Computed values

SrZnCoF6 (space group P-31c) by r²SCAN+U → Sr root mean square displacement (1D RMSD) at 0 K 0.043 Å, Zn root mean square displacement (1D RMSD) at 0 K 0.044 Å, Co root mean square displacement (1D RMSD) at 0 K 0.044 Å, F root mean square displacement (1D RMSD) at 0 K 0.068 Å
rhombohedral Ca3Si9B36C (space group R3m, #160) by r2SCAN → Ca root mean square displacement (1D RMSD) at 0 K 0.047 Å, Si root mean square displacement (1D RMSD) at 0 K 0.043 Å, B root mean square displacement (1D RMSD) at 0 K 0.051 Å, C root mean square displacement (1D RMSD) at 0 K 0.046 Å
monoclinic CsAlF4·2H2O (space group C2/c, #15) by r2SCAN → Cs root mean square displacement (1D RMSD) at 0 K 0.048 Å, Al root mean square displacement (1D RMSD) at 0 K 0.050 Å, O root mean square displacement (1D RMSD) at 0 K 0.070 Å, H root mean square displacement (1D RMSD) at 0 K 0.129 Å, F root mean square displacement (1D RMSD) at 0 K 0.069 Å
hexagonal Mg2Co3O8 (space group P63mc, #186) by r²SCAN+U → Mg root mean square displacement (1D RMSD) at 0 K 0.049 Å, Co root mean square displacement (1D RMSD) at 0 K 0.033 Å, O root mean square displacement (1D RMSD) at 0 K 0.050 Å
cubic Y2Ir2O7 (yttrium iridate) (space group Fd-3m, #227) by r2SCAN → Y root mean square displacement (1D RMSD) at 0 K 0.037 Å, Ir root mean square displacement (1D RMSD) at 0 K 0.024 Å, O root mean square displacement (1D RMSD) at 0 K 0.052 Å
orthorhombic Sm3RuO7 (space group Amm2, #38) by r2SCAN → Sm root mean square displacement (1D RMSD) at 0 K 0.033 Å, Ru root mean square displacement (1D RMSD) at 0 K 0.030 Å, O root mean square displacement (1D RMSD) at 0 K 0.058 Å
hexagonal ScGaO3 (space group P63cm, #185) by r2SCAN → Sc root mean square displacement (1D RMSD) at 0 K 0.040 Å, Ga root mean square displacement (1D RMSD) at 0 K 0.035 Å, O root mean square displacement (1D RMSD) at 0 K 0.052 Å
URuGa (space group P-62m) by r2SCAN → U root mean square displacement (1D RMSD) at 0 K 0.031 Å, Ru root mean square displacement (1D RMSD) at 0 K 0.043 Å, Ga root mean square displacement (1D RMSD) at 0 K 0.041 Å
tetragonal AgCu2AsTe4 (space group I-42m, #121) by r²SCAN+rVV10 → Ag root mean square displacement (1D RMSD) at 0 K 0.051 Å, Cu root mean square displacement (1D RMSD) at 0 K 0.053 Å, As root mean square displacement (1D RMSD) at 0 K 0.044 Å, Te root mean square displacement (1D RMSD) at 0 K 0.042 Å
monoclinic Ba2Cd(BO3)2 (space group C2/m, #12) by r2SCAN → Ba root mean square displacement (1D RMSD) at 0 K 0.037 Å, Cd root mean square displacement (1D RMSD) at 0 K 0.038 Å, B root mean square displacement (1D RMSD) at 0 K 0.054 Å, O root mean square displacement (1D RMSD) at 0 K 0.062 Å
sigma-nickel pyrophosphate by r²SCAN+U → Ni root mean square displacement (1D RMSD) at 0 K 0.041 Å, P root mean square displacement (1D RMSD) at 0 K 0.038 Å, O root mean square displacement (1D RMSD) at 0 K 0.057 Å
arsenopyrite-type FeAsSe by r2SCAN → Fe root mean square displacement (1D RMSD) at 0 K 0.035 Å, As root mean square displacement (1D RMSD) at 0 K 0.036 Å, Se root mean square displacement (1D RMSD) at 0 K 0.034 Å
LaY7O12 (space group I212121) by r2SCAN → La root mean square displacement (1D RMSD) at 0 K 0.031 Å, Y root mean square displacement (1D RMSD) at 0 K 0.034 Å, O root mean square displacement (1D RMSD) at 0 K 0.055 Å
tetragonal ordered AgIn0.5Ga0.5Se2 (space group I-4, #82) by r²SCAN+rVV10 → Ag root mean square displacement (1D RMSD) at 0 K 0.058 Å, In root mean square displacement (1D RMSD) at 0 K 0.044 Å, Ga root mean square displacement (1D RMSD) at 0 K 0.046 Å, Se root mean square displacement (1D RMSD) at 0 K 0.047 Å
trigonal FeTi3S6 (space group P-31c, #163) by r2SCAN → Fe root mean square displacement (1D RMSD) at 0 K 0.059 Å, Ti root mean square displacement (1D RMSD) at 0 K 0.047 Å, S root mean square displacement (1D RMSD) at 0 K 0.049 Å
SrMg3(CO3)4 (space group R32) by r2SCAN → Sr root mean square displacement (1D RMSD) at 0 K 0.042 Å, Mg root mean square displacement (1D RMSD) at 0 K 0.051 Å, C root mean square displacement (1D RMSD) at 0 K 0.050 Å, O root mean square displacement (1D RMSD) at 0 K 0.060 Å